Calculated properties

DD-PBE0 on HSE06 geometries gives the Ca-S pair (Ca_Hf–S_O) in monoclinic hafnium oxide (charge -1, spin 1/2, on the O site with 3 Hf at a mean 2.08 Å, about C1 symmetry, nucleus: Hf with 7 O at 2.05 to 2.25 Å and 1 S at 2.75 Å, 2.75 Å from the atom with the most spin) (remark: this charge is never the stable one) a local spin population from Voronoi analysis of -0.006 electrons.